Compound & Symmetry & Functional & Shear modulus [GPa] & Young's modulus [GPa] \\
\hline
Rb$_{12}$Th$_6$Se$_{19}$ & P$\bar{1}$ & r2SCAN+rVV10 & 16 & 41 \\